First-principles data

PET-OMat-S (machine-learned potential) predicts that ScPdP [No. 189] has an elastic stiffness c44 of 68.83 GPa, a Poisson's ratio (Hill) of 0.302, a polycrystalline P-wave velocity of 5.785 km s⁻¹, a polycrystalline shear wave velocity of 3.080 km s⁻¹ and a Θ$_D$ (elastic) of 406.0 K.